r²SCAN+rVV10 predicts that the Sc5SbSe4 (1 0 5) surface (Immm) has a surface energy of 0.62 J m⁻². r²SCAN+rVV10 predicts that the (110) surface of Ca5Sn2As6 (Pbam) has a surface energy of 0.83 J m⁻². DFT-r2SCAN predicts that the PdAu (1 1 2) surface (I41/amd) has a surface energy of 1.25 J m⁻². DFT-r2SCAN predicts that the WPt (3 3 1) surface (Fd-3m) has a surface energy of 2.36 J m⁻².